According to r²SCAN, a neutral N vacancy in orthorhombic NaCa2CoN3 in Cmcm, No. 63 (μ_N at the N-rich limit) has a formation energy of 0.84 eV.
At the HSE level, a neutral O vacancy in cubic BeAl2O4 in Fd-3m, No. 227 (μ_O at the O-rich limit) shows a formation energy of 7.10 eV.
At the r2SCAN+U level, a neutral Fe vacancy in triclinic MgFe2O3 in P-1, No. 2 (μ_Fe at the Fe-rich limit) shows a formation energy of 0.56 eV.
According to r²SCAN, a neutral N vacancy in tetragonal Mn2FeCr5N8 in P4/mmm, No. 123 (μ_N at the N-rich limit) has a formation energy of 0.26 eV.
According to r²SCAN, a neutral N vacancy in tetragonal NiCr7N8 in P4/mmm, No. 123 (μ_N at the N-rich limit) has a formation energy of 0.69 eV.
At the r²SCAN level, a neutral S vacancy in cubic LiCa3SiS3 in I-43m, No. 217 (μ_S at the S-rich limit) shows a formation energy of 5.17 eV.
According to r²SCAN, a neutral O vacancy in orthorhombic TiGe2O6 in Pnnm, No. 58 (μ_O at the O-rich limit) has a formation energy of 4.52 eV.
At the r²SCAN level, a neutral Pt vacancy in tetragonal HfPt5Sn in P4/mmm, No. 123 (μ_Pt at the Pt-rich limit) shows a formation energy of 1.69 eV.
According to r²SCAN, a neutral Ag vacancy in KAgSe in P63/mmc (Ag-rich) has a formation energy of 0.25 eV.
At the r²SCAN level, a neutral Pt vacancy in rhombohedral Pt3Cd7 in R3, No. 146 (μ_Pt at the Pt-rich limit) shows a formation energy of 1.30 eV.
At the r²SCAN level, a neutral Hf vacancy in monoclinic Hf2Bi in C2/m, No. 12 (μ_Hf at the Hf-rich limit) shows a formation energy of 1.66 eV.
At the r²SCAN level, a neutral N vacancy in trigonal CoFeV6N8 in P3m1, No. 156 (μ_N at the N-rich limit) shows a formation energy of 0.38 eV.
According to r2SCAN+rVV10, a neutral Ag vacancy in monoclinic CsAgHfTe3 in P21/m, No. 11 (μ_Ag at the Ag-rich limit) has a formation energy of 0.63 eV.
At the r²SCAN level, a neutral Tl vacancy in tetragonal TlGdW2O8 in I-4, No. 82 (μ_Tl at the Tl-rich limit) shows a formation energy of 1.67 eV.
According to r2SCAN+U, a neutral O vacancy in FeGa(AsO4)2 in P3221 (O-rich) has a formation energy of 2.91 eV.
At the r²SCAN level, a neutral S vacancy in Ca8As2S5 in Cmc21 (S-rich) shows a formation energy of 5.27 eV.
According to r²SCAN, a neutral S vacancy in sulvanite Cu3VS4 (μ_S at the S-rich limit) has a formation energy of 3.64 eV.
According to HSE, a neutral S vacancy in trigonal Al2AsS in P-3m1, No. 164 (μ_S at the S-rich limit) has a formation energy of 4.51 eV.
At the r2SCAN+U level, a neutral O vacancy in Ni2GeO4 in Fd-3m (O-rich) shows a formation energy of 4.36 eV.
At the r²SCAN level, a neutral O vacancy in cubic Sr4AlTi3O12 in Im-3m, No. 229 (μ_O at the O-rich limit) shows a formation energy of -0.31 eV.
At the r²SCAN level, a neutral O vacancy in rhombohedral Ag8HfNb7O24 in R3, No. 146 (μ_O at the O-rich limit) shows a formation energy of 0.48 eV.
According to r²SCAN, a neutral Ta vacancy in rhombohedral GaSn2TaO6 in R3, No. 146 (μ_Ta at the Ta-rich limit) has a formation energy of 9.75 eV.
According to r²SCAN, a neutral O vacancy in monoclinic LiGaWTeO8 in P2, No. 3 (μ_O at the O-rich limit) has a formation energy of 1.95 eV.
At the r²SCAN level, a neutral O vacancy in triclinic BiTi3O6 in P-1, No. 2 (μ_O at the O-rich limit) shows a formation energy of 5.68 eV.
At the r²SCAN level, a neutral Si vacancy in triclinic Lu8Si4O19 in P1, No. 1 (μ_Si at the Si-rich limit) shows a formation energy of 1.74 eV.
According to r2SCAN+rVV10, a neutral Te vacancy in Ag2CdSiTe2Se2 in C2 (Te-rich) has a formation energy of 1.82 eV.
At the r²SCAN level, a neutral N vacancy in orthorhombic CoMn3MoN5 in Cmc21, No. 36 (μ_N at the N-rich limit) shows a formation energy of 0.50 eV.
At the r²SCAN level, a neutral O vacancy in Ga2Al4O9 in P-3c1 (O-rich) shows a formation energy of 6.15 eV.
At the r²SCAN level, a neutral O vacancy in orthorhombic CsAlGeO4 in Pna21, No. 33 (μ_O at the O-rich limit) shows a formation energy of 4.38 eV.
At the r²SCAN level, a neutral Ba vacancy in Ba2Ag2Te3 in R-3m (Ba-rich) shows a formation energy of 5.54 eV.
According to r²SCAN, a neutral O vacancy in tetragonal Ba3In2O6 in I4/mmm, No. 139 (μ_O at the O-rich limit) has a formation energy of 3.78 eV.
According to r²SCAN, a neutral Gd vacancy in La4Gd12Al16O47 in Pm (Gd-rich) has a formation energy of 3.10 eV.